Simulation summary

Q: What does r2SCAN meta-GGA give for As3 Mg1 Pd4 Sr2 (#115)?
A: The calculated band gap Eg is 0.00 eV.

Q: What does HSE06 hybrid DFT give for La7Ta3W4O30 (P-1)?
A: The calculated band gap Eg is 4.92 eV.

Task: estimate the r2SCAN meta-GGA result for Al4 Au4 Mg3 (#71).
Answer: calculated band gap Eg 0.00 eV

Q: What does r2SCAN+rVV10 give for C5H8CuO5 (#14)?
A: The calculated band gap Eg is 1.81 eV.